Simulation summary

Task: estimate the DFT (PBE) result for WTiSi2 in P-6m2.
Answer: formation energy -0.28 eV/atom

Task: estimate the WC result for PtPdNi2 in P4mm (remark: doubtful: it includes the strain energy of another functional's geometry).
Answer: formation energy 0.00 eV/atom

Task: estimate the DFT (PBEsol) result for ZrTi2N3 in P-3m1.
Answer: formation energy -1.92 eV/atom

Task: estimate the DFT (PBE) result for ScGa3O6 in R3.
Answer: formation energy -2.18 eV/atom

Task: estimate the PW91 result for C54 titanium disilicide (remark: doubtful: it includes the strain energy of another functional's geometry).
Answer: formation energy -0.53 eV/atom
Experimentally, it has a formation enthalpy of -42.9 kcal/mol (orthorhombic).

Q: What does DFT-LDA give for magnesium telluride (MgTe) in P63/mmc?
A: The formation energy is -0.78 eV/atom.
Experiment gives MgTe (phase not stated) a formation enthalpy of -209.3 kJ/mol (298.15 K).

Task: estimate the rVV10 result for TiTa3O8 in P2/m.
Answer: formation energy -2.91 eV/atom

Q: What does DFT-LDA give for WTiSi4 in C2/m?
A: The formation energy is -0.48 eV/atom.